DFT results

* O4WY (C2, no. 5): r2SCAN+U C46 -8.8 GPa
* Cr(C3H6O)2(SCN)2 (P-1, no. 2): r2SCAN+rVV10 C11 33.9 GPa, C12 5.1 GPa, C13 5.9 GPa, C22 21.2 GPa, C23 12.7 GPa, C33 20.5 GPa